{"compound": "hexagonal Th2NiP2", "space_group": "P6_3/mmc, #194", "method": "r2SCAN", "ΔH_f [eV/atom]": -1.49}